DFT results

With r²SCAN+rVV10 shifted to the HSE06 gap, we obtain for trigonal sodium calcium thulium bromide (NaCaTmBr₆) [#163] (remark: 4f levels left out) an onset of direct absorption at 1 per μm of 5.71 eV, a calculated onset above band gap of 0.25 eV, an onset of direct absorption at 10 per μm of 5.90 eV, a direct absorption at 589 nm of 0.00 per μm and an efficiency of an ideal solar cell 0.5 μm thick by direct absorption of 0.0 %.